First-principles data

CoSi2 (Fm-3m), free-standing 0.61 nm thick (111) film, 6 atomic layers, both faces Si-terminated and cut 0.77 Å above the next Co layer, with 8.2 H atoms/nm² adsorbed in an ordered layer on the top face by PBEsol on rescaled r2SCAN geometries (remark: this method missed its lab check on elements' work functions) => work function (mean of the top and bottom faces) 4.69 eV
wolfram (W) (Im3̄m, cubic), freestanding nanowire (growth direction [110], diameter 0.43 nm), 4 atoms in one repeat length by RPBE on rescaled r2SCAN geometries (remark: this method missed its lab check on elements' work functions) => work function 3.61 eV
nickel monoaluminide (NiAl) (Pm3̄m, cubic), unsupported 1.07-nm-thick nanosheet with (111) faces, made, 13 atomic planes, Al termination on each side, ordered H adsorption on the top surface at 7.1 atoms nm⁻² by PBEsol on rescaled r2SCAN geometries (remark: this method missed its lab check on elements' work functions) => work function (mean of the top and bottom faces) 4.08 eV
bare WC(0001), ending in W, 0.88 nm² supercell by r2SCAN+rVV10 => work function 5.17 eV
MoP (P-6m2), free-standing 0.49 nm thick (11-20) film, 3 atomic layers by RPBE on rescaled r2SCAN geometries (remark: this method missed its lab check on elements' work functions) => work function 4.61 eV
I/RuAl(110) with 4.0 I atoms nm⁻² adsorbed on the originally clean surface, 1.00 nm² surface cell by rev-vdW-DF2//r2SCAN+rVV10 (remark: r2SCAN+rVV10 missed its lab check on level shifts; r2SCAN+rVV10's magnetism here may be an artefact) => work function 4.68 eV, change in work function from the unmodified surface -0.24 eV
bromine adatom layer on the silicon-terminated NbSi₂(101̄2) surface, surface cell area 1.53 nm² by rev-vdW-DF2 (remark: the surface itself rearranges) => work function (6.5 per nm²) 4.99 eV, mean Bader charge per adsorbate (6.5 per nm²) -0.57 e, work function (7.8 per nm²) 5.25 eV, mean Bader charge per adsorbate (7.8 per nm²) -0.56 e, work function (9.1 per nm²) 5.24 eV, mean Bader charge per adsorbate (9.1 per nm²) -0.55 e
adlayer of iPr-dad on Co/Si-terminated CoSi(100), 1.56 nm² cell, iPr-dad: 1,4-diisopropyl-1,4-diazabutadiene by rev-vdW-DF2 (remark: a forced packing, past saturation) => work function (3.2 per nm²) 3.21 eV, mean Bader charge per adsorbate (3.2 per nm²) -0.59 e
F adsorbed on clean Cu(110), coverage 2.8 nm⁻², 0.72 nm² surface cell by rev-vdW-DF2//r2SCAN+rVV10 (remark: r2SCAN+rVV10 missed its lab check on level shifts) => work function 5.68 eV, change in work function from the unmodified surface 0.95 eV
adlayer of MeCp on Sc/Si-terminated ScSi(010) (axes c < a < b), surface cell area 1.6 nm² by rev-vdW-DF2 => work function (0.6 per nm²) 3.05 eV, mean Bader charge per adsorbate (0.6 per nm²) -0.76 e, work function (1.3 per nm²) 3.15 eV, mean Bader charge per adsorbate (1.3 per nm²) -0.75 e, work function (1.9 per nm²) 3.25 eV, mean Bader charge per adsorbate (1.9 per nm²) -0.74 e
Ag (Fm-3m), free-standing 0.44 nm thick (110) film, 3 atomic layers by r²SCAN (remark: this method missed its lab check on elements' work functions) => work function 4.26 eV
clean (0001) surface of ruthenium, full inhibitor layer of C6H6 (bound by C6H6 → C6H6*), A = 1.57 nm², θ = 2.5 molecules nm⁻² by r2SCAN+rVV10 => work function 3.48 eV